First-principles data

ZrZnCu (P-6m2) by HSE06 hybrid DFT (remark: doubtful: it includes the strain energy of another functional's geometry) -> formation energy -0.2 eV/atom
Hg3ZnSeSTe2 (Amm2) by Stillinger-Weber (force field) -> bulk modulus 54 GPa
CsHS (cesium bisulfide) (P2_1/m) by HSE06 hybrid DFT -> theoretical band gap 4.2 eV
Cs3NbSeTe3 (R3m) by WC -> electron effective mass 1.03 m_e